DFT results

r²SCAN gives the 193Ir nuclear gamma resonance (NGR) spectrum of Rh4Ir2Pd intermetallic [#166] a Mössbauer quadrupole splitting of iridium of 0.61 mm/s, a main component V_zz of the EFG tensor at Ir of 3.93 ×10²¹ V/m² and an electric field gradient asymmetry η at the iridium nucleus of 0.00.

r2SCAN+U gives the holmium vanadium oxide HoVO3 [#14] a shortest V–O bond length of 1.97 angstrom and a shortest Ho–O bond length of 2.23 angstrom.

HSE predicts that the thallium lead neptunium oxide Tl2PbNp3O12 [#166] has a maximum magnitude of the atomic-sphere moment μ(Np) of 0.94 Bohr magnetons.

r²SCAN gives SrPdZnGa2 [I-4m2] a shear elastic modulus of 17.1 GPa, an E of 47.5 GPa, a Poisson's coefficient ν of 0.38 and a Ranganathan–Ostoja-Starzewski anisotropy index of 1.9.

r²SCAN gives IrSbS [#29] a main component V_zz of the EFG tensor at Ir of -6.85 ×10²¹ V/m², an electric field gradient asymmetry η at the iridium nucleus of 0.51, a modulus of the iridium nuclear quadrupole coupling e²Qq/h of 135 MHz and a max. NQR freq. (Ir) of 70.4 MHz.

HSE gives BaBi(PO4)2 [#147] a calculated bandgap energy of 1.05 eV.

HSE predicts that interstitial In in Ca3In2As4 [Pnnm] has a transition level ε(3+/2+) measured from the VBM of 0.31 eV, a transition level ε(3+/2+) measured down from the CBM of 0.57 eV, a transition level ε(2+/+) measured from the VBM of 0.33 eV, a transition level ε(2+/+) measured down from the CBM of 0.54 eV, a transition level ε(+/0) measured from the VBM of 0.88 eV and a donor ionization energy (+/0) of 0.00 eV.

r²SCAN gives the lanthanum scandium oxide La3ScO6 [#36] an electron-polaron mass m_pol of 2.6 m_e.

r²SCAN gives Sr5NbN4F2 [#38] a m*_h,∥c of 0.86 m_e, a b-axis hole mass m_h,b of 1.2 m_e and an effective hole mass parallel to a of 5.0 m_e.

r2SCAN+SOC predicts that Ni2PdCu6 intermetallic [#187] has a nickel orbital moment m_orb for S ∥ c of 0.047 Bohr magnetons.

r²SCAN gives the strontium magnesium titanium oxide Sr4MgTi3O12 [#229] a Curie temperature (Tc) of 125 K.

r²SCAN predicts that Ca3Pd6PtB2 [R-3m] has a main component V_zz of the EFG tensor at Pt of -30.7 ×10²¹ V/m² and an electric field gradient asymmetry η at the platinum nucleus of 0.00.

r2SCAN with HSE06 band edges gives a Ni-on-Mg substitution (Ni_Mg) in magnesium vanadium oxide Mg3V2O8 [#166] (in the growth that favours it most) a defect formation energy E^f for a mid-gap Fermi level of 0.08 eV.

r²SCAN predicts that the titanium tin oxide TiSnO4 [#109] (at 300 K) has a cutoff frequency for 50% of the phonon heat transport in 100 nm grains of 106 cm-1 and a cutoff frequency for 90% of the phonon heat transport in 100 nm grains of 296 cm-1.

HSE06+SOC gives ordered HgGe0.5Si0.5As2 [#82] an undoped Seebeck coefficient at room temperature of -148 μV K⁻¹, an undoped Seebeck coefficient at 600 K of -98 μV K⁻¹ and an undoped Seebeck coefficient at 900 K of -81 μV K⁻¹.

r2SCAN+U predicts that FeNbO3F [P21/m] has a Fe a-axis RMS displacement at 298 K of 0.097 angstrom, an rms displacement of Fe along the b axis at 298 K of 0.104 angstrom, an rms thermal displacement of Fe atoms parallel to c at 298 K of 0.068 angstrom, a Nb a-axis RMS displacement at 298 K of 0.067 angstrom, an rms displacement of Nb along the b axis at 298 K of 0.056 angstrom and an rms thermal displacement of Nb atoms parallel to c at 298 K of 0.064 angstrom.

r2SCAN+rVV10 predicts that a film of cubic SiC2N4(100) on tetragonal Ba2SnO4(001) has a work of separation W_sep of 0.36 J/m2.

r2SCAN+rVV10 gives SrAuBi intermetallic [#194] a main component V_zz of the EFG tensor at Au of 29.2 ×10²¹ V/m² and an electric field gradient asymmetry η at the gold nucleus of 0.00.

r2SCAN+SOC predicts that MnFePd14 [P4/mmm] has a magnetic anisotropy energy density of -0.65 MJ/m³ and a magnetocrystalline energy of -0.48 meV per magnetic atom.

r2SCAN+SOC gives W2CoRh intermetallic [#123] a magnetic anisotropy energy density of -0.063 MJ/m³ and a magnetocrystalline energy of -0.022 meV per magnetic atom.

r2SCAN with HSE06 band edges gives a native O interstitial (O_i) in Er2Ge2O7 [#92] (remark: further charges may be stable; 4f levels left out) a transition level ε(0/2-) measured from the VBM of 2.75 eV and a transition level ε(0/2-) measured down from the CBM of 3.02 eV.

r2SCAN with HSE06 band edges gives a native Li interstitial (Li_i) in lithium copper oxide LiCuO [#139] (remark: further charges may be stable) a transition level ε(+/0) measured from the VBM of 1.16 eV and a donor ionization energy (+/0) of 1.13 eV.

r2SCAN+SOC gives KBaVF6 [P3m1] a magnetic anisotropy energy density of -0.16 MJ/m³ and a magnetocrystalline energy of -0.13 meV per magnetic atom.

r2SCAN+SOC predicts that SrAg4Sb2 [R-3m] (remark: The undoped crystal's own electrons and holes change the coefficient by 10 μV/K or more up to 10²¹ per cm³ at 300 K, up to 10²¹ at 600 K and up to 10²¹ at 900 K, and the second set's often at heavier doping and lower temperature too. Those values, of which some even have their sign reversed, hang on the overlap, and on giving electrons and holes the same relaxation time. r2SCAN can close a real gap. HSE06 gives these bands no gap) has a S_undoped(300 K) with DOS scattering of 2 μV K⁻¹.